Formula; System; Functional; Nearest-neighbour distance d_NN of C (neighbour: Se), charge +1 [Å]; Distance of the C atom from the lattice site, charge +1 [Å]
rhombohedral Bi2Se3; carbon-for-bismuth substitution (CBi); r2SCAN+rVV10; 1.86; 1.22